1. Ni<sub>3</sub>C (R-3c, rhombohedral), iridium dopant on a nickel site (Ir<sub>Ni</sub>), 1 in 24: AM05 density of states within about 0.4 eV of the Fermi energy 0.637 states/eV per atom
2. Ti<sub>3</sub>Te (Pm-3m, cubic): HSE06 hybrid DFT density of states within about 0.2 eV of the Fermi energy 0.852 states/eV per atom
3. Ba<sub>3</sub>PbMg<sub>2</sub>F<sub>12</sub> (Amm2, orthorhombic): HSE06 hybrid DFT calculated band gap E<sub>g</sub> 7.18 eV
4. ZnAlAsSe (R3m, rhombohedral), (11-20) face, 8.0 Å film: HSE06 hybrid DFT electron affinity 3.47 eV
5. ordered Hf<sub>0.6</sub>Zr<sub>0.4</sub>N (Cm, monoclinic), neutral missing zirconium atom (v<sub>Zr</sub>) (site 1 of 2), 30-atom cell, from the pure elements: r2SCAN+SOC (remark: doubtful: it includes the strain energy of another functional's geometry) formation enthalpy 3.16 eV
6. Ti<sub>2</sub>Nb<sub>3</sub>CN<sub>4</sub> (P-6m2, hexagonal), neutral carbon interstitial (C<sub>i</sub>), 40-atom cell, from the pure elements: BLYP (remark: doubtful: it includes the strain energy of another functional's geometry) formation enthalpy 0.02 eV
7. Pd2Se3 (Pbcn), (010) surface, 6.5 Å film: DFT (PBEsol) electron work function 5.39 eV
8. Ge5Si7 (P2), neutral Si vacancy (site 2 of 5), 48-atom cell, Ge-rich: MACE-MPA-0 (machine-learned potential) formation enthalpy 2.30 eV
9. Na<sub>2</sub>ZrSe<sub>3</sub> (C2/m, monoclinic), (010) face, 17.9 Å film: HSE06 hybrid DFT valence band maximum below the vacuum level 6.24 eV
10. Ni<sub>2</sub>VPO<sub>7</sub> (Cm, monoclinic), gold dopant on a nickel site (Au<sub>Ni</sub>), 1 in 6: DFT (PBEsol) substitution energy E<sub>sub</sub> 2.08 eV
11. Hf8C4N3 (C2/m), Zr substituting for Hf (next to 4 C and 1 N), 1 in 16: BEEF-vdW density of states within about 0.4 eV of the Fermi energy 0.247 states/eV per atom
12. Pt10CuAg (Cm): PET-MAD-S 1.6 (machine-learned potential) (remark: doubtful) ΔH<sub>f</sub> -0.02 eV per atom
13. Ir<sub>4</sub>Ni<sub>2</sub>Pd<sub>3</sub> (Immm, orthorhombic): PET-OMat-S (machine-learned potential) polycrystalline shear modulus in the Voigt-Reuss-Hill approximation 98.97 GPa, E<sub>Hill</sub> 260.3 GPa, Γ-point frequency of the computational cell's topmost phonon branch 217.3 cm⁻¹, formation energy referenced to the I4/mmm phases of Ir<sub>4</sub>Ni<sub>5</sub> and Ir<sub>4</sub>Pd<sub>5</sub> 23.11 meV per atom, VRH Poisson's ratio 0.315, longitudinal wave speed c<sub>L</sub> in a polycrystal 4.801 km s⁻¹
14. Ca<sub>5</sub>Ag (P4/mmm, tetragonal), (110) face, 10.6 Å film: HSE06 hybrid DFT electron work function 2.82 eV
15. KCNSe (P2<sub>1</sub>/c, monoclinic), (010) face, 11.2 Å film: r2SCAN+D3(BJ)-ATM electron affinity 1.35 eV
16. RhAgTe<sub>4</sub> (P2/m, monoclinic), antimony dopant on a silver site (Sb<sub>Ag</sub>), 1 in 4: HISS density of states within about 0.4 eV of the Fermi energy 0.272 states/eV per atom
17. Pd<sub>3</sub>Tl<sub>2</sub>Se<sub>2</sub> (R-3m, rhombohedral): r2SCAN meta-GGA density of states within about 0.4 eV of the Fermi energy 0.515 states/eV per atom
18. α-quartz GeO<sub>2</sub> (P3<sub>1</sub>21, trigonal), (10-11) face, 13.8 Å film: r2SCAN meta-GGA calculated band gap E<sub>g</sub> 1.09 eV; vs observed: bulk GeO2 (hexagonal, quartz type, P3121): band gap 6.6 eV
19. ZnGa<sub>2</sub>S<sub>2</sub>Te<sub>2</sub> (P1, triclinic), neutral antisite gallium on the zinc sublattice (Ga<sub>Zn</sub>), 35-atom cell: HSE06 hybrid DFT calculated max. energy gap near E<sub>F</sub> 1.931 eV, calculated energy separation between the highest filled and lowest empty states 0.000 eV
20. Y<sub>2</sub>C<sub>3</sub>N<sub>6</sub> (C2/m, monoclinic): OFR2 (remark: doubtful: it includes the strain energy of another functional's geometry) ΔH<sub>f</sub> -0.90 eV per atom
21. YScPd (Pnma), Co substituting for Pd, 1 in 8: r2SCAN meta-GGA substitution energy E<sub>sub</sub> 1.75 eV
22. Ba<sub>2</sub>TiNbO<sub>6</sub> (Fm-3m, cubic), lead dopant on a titanium site (Pb<sub>Ti</sub>), 1 in 4: r2SCAN meta-GGA (remark: doubtful) density of states within about 0.4 eV of the Fermi energy 0.132 states/eV per atom
23. AgCu<sub>7</sub> (I4/mmm, tetragonal): MACE-MPA-0 (machine-learned potential) B<sub>0</sub> 124 GPa
24. Ca<sub>2</sub>MnAlO<sub>5</sub> (Cm, monoclinic), tin dopant on an aluminum site (Sn<sub>Al</sub>), 1 in 4: r2SCAN meta-GGA a-axis length 7.698 angstrom, b-axis lattice constant 15.06 angstrom, length of lattice vector c 5.325 angstrom, average distance from the impurity site to the 4 nearest atoms 1.952 angstrom, volume change per atom 4.053 %
25. SrMnSn (P4/nmm, tetragonal), neutral tin interstitial (Sn<sub>i</sub>), 24-atom cell: optPBE-vdW calculated energy separation between the highest filled and lowest empty states 0.000 eV
26. Y4FeZn3 (P4/mmm): DFT (PBEsol) density of states within about 0.4 eV of the Fermi energy 1.033 states/eV per atom, electron spin polarization in an energy window around E<sub>F</sub> -27.06 %, largest local spin magnetic moment μ<sub>spin</sub> 1.603 Bohr magnetons
27. SrV<sub>2</sub>O<sub>6</sub> (C2/m, monoclinic), silver dopant on a strontium site (Ag<sub>Sr</sub>), 1 in 6: r2SCAN meta-GGA cell spin magnetic moment 1 Bohr magnetons, largest local spin magnetic moment μ<sub>spin</sub> 0.428 Bohr magnetons
28. D03 Fe<sub>3</sub>Si, tin dopant on an iron site (Sn<sub>Fe</sub>) (next to 8 Fe), 1 in 24: PET-OMat-S (machine-learned potential) substitution energy E<sub>sub</sub> 2.12 eV
29. Na2Pb2S3 (C2/m): r2SCAN meta-GGA CBM effective mass 0.48 m_0
30. Ta<sub>4</sub>Mo<sub>3</sub> (R-3m, rhombohedral): EAM (force field) mean atomic volume 16.9 Å³ per atom
31. NiAs-type AlP (P63/mmc), N substituting for P, 1 in 24: DFT (PBEsol) (remark: doubtful: two programs disagree under PBEsol) substitution energy E<sub>sub</sub> -0.06 eV
32. SrMgPd<sub>2</sub>Ga (I-4m2, tetragonal), (100) face, 4.2 Å film: HSE06 hybrid DFT (remark: doubtful) density of states within about 0.2 eV of the Fermi energy 0.394 states/eV per atom